{"formula": "monoclinic La3Pd4Ge2", "sg": "C2/m, #12", "xc": "DFT-r2SCAN", "remark": "metallic, and in good metals electrons carry most of the heat", "K/G": 4.59, "longitudinal wave velocity [km s⁻¹]": 3.80, "transverse speed of sound [km s⁻¹]": 1.56, "average acoustic velocity [km s⁻¹]": 1.77, "Debye temperature [K]": 185, "lower limit of lattice thermal conductivity [W m⁻¹ K⁻¹]": 0.48}
{"formula": "Sr2Zn3Al2", "sg": "C2/m", "xc": "DFT-r2SCAN", "remark": "metallic, and in good metals electrons carry most of the heat", "K/G": 1.85, "longitudinal wave velocity [km s⁻¹]": 4.25, "transverse speed of sound [km s⁻¹]": 2.38, "average acoustic velocity [km s⁻¹]": 2.65, "Debye temperature [K]": 278, "lower limit of lattice thermal conductivity [W m⁻¹ K⁻¹]": 0.62}
{"formula": "ScZr2Sb", "sg": "Cmcm", "xc": "DFT-r2SCAN", "remark": "metallic, and in good metals electrons carry most of the heat", "K/G": 2.04, "longitudinal wave velocity [km s⁻¹]": 4.80, "transverse speed of sound [km s⁻¹]": 2.61, "average acoustic velocity [km s⁻¹]": 2.91, "Debye temperature [K]": 303, "lower limit of lattice thermal conductivity [W m⁻¹ K⁻¹]": 0.68}
{"formula": "tetragonal CrNi2Ir", "sg": "P4/mmm, #123", "xc": "DFT-r2SCAN", "remark": "metallic, and in good metals electrons carry most of the heat", "K/G": 1.78, "longitudinal wave velocity [km s⁻¹]": 5.59, "transverse speed of sound [km s⁻¹]": 3.17, "average acoustic velocity [km s⁻¹]": 3.52, "Debye temperature [K]": 459, "lower limit of lattice thermal conductivity [W m⁻¹ K⁻¹]": 1.3}
{"formula": "cubic Y4Sn3", "sg": "I-43d, #220", "xc": "DFT-r2SCAN", "remark": "metallic, and in good metals electrons carry most of the heat", "K/G": 1.65, "longitudinal wave velocity [km s⁻¹]": 4.43, "transverse speed of sound [km s⁻¹]": 2.56, "average acoustic velocity [km s⁻¹]": 2.84, "Debye temperature [K]": 277, "lower limit of lattice thermal conductivity [W m⁻¹ K⁻¹]": 0.57}
{"formula": "Mg4HfAu5", "sg": "P4/mmm", "xc": "DFT-r2SCAN", "remark": "metallic, and in good metals electrons carry most of the heat", "K/G": 2.76, "longitudinal wave velocity [km s⁻¹]": 3.54, "transverse speed of sound [km s⁻¹]": 1.75, "average acoustic velocity [km s⁻¹]": 1.97, "Debye temperature [K]": 224, "lower limit of lattice thermal conductivity [W m⁻¹ K⁻¹]": 0.57}
{"formula": "tetragonal Ti4Nb3Bi", "sg": "P4/mmm, #123", "xc": "DFT-r2SCAN", "remark": "metallic, and in good metals electrons carry most of the heat", "K/G": 2.91, "longitudinal wave velocity [km s⁻¹]": 4.78, "transverse speed of sound [km s⁻¹]": 2.32, "average acoustic velocity [km s⁻¹]": 2.61, "Debye temperature [K]": 294, "lower limit of lattice thermal conductivity [W m⁻¹ K⁻¹]": 0.75}
{"formula": "triclinic Mg4In2Sn3", "sg": "P-1, #2", "xc": "DFT-r2SCAN", "remark": "metallic, and in good metals electrons carry most of the heat", "K/G": 3.41, "longitudinal wave velocity [km s⁻¹]": 3.55, "transverse speed of sound [km s⁻¹]": 1.63, "average acoustic velocity [km s⁻¹]": 1.84, "Debye temperature [K]": 190, "lower limit of lattice thermal conductivity [W m⁻¹ K⁻¹]": 0.46}
{"formula": "tetragonal Ta3MoFe2", "sg": "P4/mmm, #123", "xc": "DFT-r2SCAN", "remark": "metallic, and in good metals electrons carry most of the heat", "K/G": 2.85, "longitudinal wave velocity [km s⁻¹]": 4.85, "transverse speed of sound [km s⁻¹]": 2.37, "average acoustic velocity [km s⁻¹]": 2.66, "Debye temperature [K]": 320, "lower limit of lattice thermal conductivity [W m⁻¹ K⁻¹]": 0.87}
{"formula": "La3SbO7", "sg": "Cmcm", "xc": "DFT-r2SCAN", "K/G": 1.87, "longitudinal wave velocity [km s⁻¹]": 5.81, "transverse speed of sound [km s⁻¹]": 3.25, "average acoustic velocity [km s⁻¹]": 3.61, "Debye temperature [K]": 436, "lower limit of lattice thermal conductivity [W m⁻¹ K⁻¹]": 1.1}
{"formula": "monoclinic Sr4Si2O7F2", "sg": "P21/c, #14", "xc": "DFT-r2SCAN", "K/G": 1.83, "longitudinal wave velocity [km s⁻¹]": 5.87, "transverse speed of sound [km s⁻¹]": 3.30, "average acoustic velocity [km s⁻¹]": 3.67, "Debye temperature [K]": 437, "lower limit of lattice thermal conductivity [W m⁻¹ K⁻¹]": 1.1}
{"formula": "monoclinic LaAuS2", "sg": "C2/m, #12", "xc": "r2SCAN+rVV10", "K/G": 3.80, "longitudinal wave velocity [km s⁻¹]": 3.11, "transverse speed of sound [km s⁻¹]": 1.37, "average acoustic velocity [km s⁻¹]": 1.55, "Debye temperature [K]": 153, "lower limit of lattice thermal conductivity [W m⁻¹ K⁻¹]": 0.36}